Simulation summary

Q: What does GGA-PBE give for Sc4GeAlC2 (P-6m2) (ε_[0001] = +1.5%, uniaxial)?
A: The average transverse strain is -0.217 %.

Q: What does MACE-MPA-0 (machine-learned potential) give for PdCo (R-3m) (+0.75% (10-10) biaxial strain)?
A: The E_strained − E_unstrained is 1.467 meV atom⁻¹ and the ⟨σ∥⟩ (tension positive) is 2.293 GPa.